First-principles data

With r2SCAN, we obtain for a (201)-oriented surface of monoclinic SrSnBr4 (space group C2/m) an E_surf of 0.1 J/m².
With Boltzmann equation in r²SCAN, we obtain for La3Sc2Ga3O12 (space group Ia-3d) a relative coherence contribution to the lattice thermal conductivity at room temperature (BTE, r2SCAN) of 12.36 %, a lattice thermal conductivity anisotropy ratio κ_max/κ_min at room temperature (BTE, r2SCAN) of 1.00, a minimum principal component of κ_ph(300 K) from the BTE at the r²SCAN level of 6.62 W/m-K, a ⟨Γ/ω⟩ (phonon BTE, r2SCAN, 300 K) of 1.48 % and a lattice thermal conductivity (κ_xx + κ_yy + κ_zz)/3 at room temperature in r2SCAN of 6.62 W/m-K.
Calculations on orthorhombic Li2MnGeO4 (space group Pmn2_1) with r²SCAN+U yield a bulk modulus B of 88 GPa.
Calculations on triclinic AgFe2Mo3O12 (space group P-1) (gap: HSE06, wavelength: 589, thickness: 30) with r²SCAN+U with independent particles and HSE06's gap, where absorption reaches 1 per μm yield an absorption onset (α = 1 μm⁻¹) of 1.23 eV.
Calculations on tetragonal SrLa2Mn6Ge6 (space group I4/mmm) with r2SCAN yield a D_calc of 6.29 g/cm3, a decomposition energy (negative if stable) of 4 meV/atom, an atomization energy per atom of 4.09 eV per atom and a total DOS at the Fermi energy of 0.44 per eV per atom.
Calculations on chalcopyrite MgGeAs2 with r²SCAN+rVV10, for one domain at 0 K yield a magnitude of d_33 along [001] of 0.0 pC/N.
With HSE06, we obtain for orthorhombic Ag2O3 (space group Fdd2) a calculated bandgap of 1.8 eV.
Calculations on tetragonal MnFe2Co3 (space group P4/mmm) with r2SCAN yield a volume of 12 Å³/atom.
Calculations on monoclinic Ru2GeP (space group P2_1/m) (spin-orbit: if heavy) with r²SCAN with the coupling to phonons yield an electronic heat capacity coefficient calculated with r2SCAN, after any correction for spin-orbit interaction of 2.69 mJ/(mol K²).
Calculations on ZnGaPS (space group R3m) with an optimally tuned hybrid (PBE-based, with a spin-orbit correction) yield an excess of the minimum direct energy gap over E_g as predicted by the optimally tuned hybrid of 0.04 eV.
With r²SCAN+rVV10, we obtain for monoclinic Be2Sn2AsP3 (space group C2) a volume of 20 Å³/atom.
Calculations on orthorhombic BiMg2O2(PO4) (space group Cmcm) with r2SCAN yield a ΔH_f of -2.5 eV per atom.
With an optimally tuned hybrid (PBE-based), we obtain for trigonal Mg2Ga2Se5 (space group P-3m1) a SR exact-exchange weight from optimal tuning of 38.2 % and a spread of the WF selected for tuning of 2.22 Å².
With r²SCAN with independent particles and HSE06's gap, we obtain for monoclinic Lu2MoO6 (space group C2/c) (gap: HSE06, wavelength: 589, thickness: 500) a spread of the absorption onset energy E_onset between polarisations of 0.06 eV, an absorption coefficient at 589 nm of 0.00 per μm, a maximum theoretical power conversion efficiency (PCE) of a solar absorber layer 500 nm thick of 0.5 %, a high-frequency dielectric constant ε_∞ in the independent-particle approximation of 4.72 and a V_d of 24.3.
Calculations on tetragonal BaLaCuO2(BO3) (space group P4bm) (gap: HSE06, wavelength: 274, period: 76, width: 23, height: 113) with Meep, on r²SCAN with the gap of HSE06 yield a WGP extinction ratio at 274 nm of 3.2 dB and a WGP transmission T (λ = 274 nm) of 74 %.
Calculations on monoclinic Mg3SeS2 (space group Cc) with a calculation of effective masses (r²SCAN on HSE06's structure, without spin-orbit coupling) yield an electron DOS mass of 0.26 m₀, a valence-band DOS effective mass of 4.41 m₀, an average hole effective mass of 1.77 m₀, a minimum interband spacing to the next-higher band over near-edge electron states of 1.47 eV, a lightest principal electron mass of 0.26 m₀ and a heaviest principal electron mass of 0.26 m₀.